Computed values

scalar-relativistic PBE0 run on an isolated pair of neutral Cu and Ru atoms, lowest electronic state found, relative to the separate atoms (remark: not checked against measurements) finished: interaction energy at a separation of 2.2 Å = -1.491 eV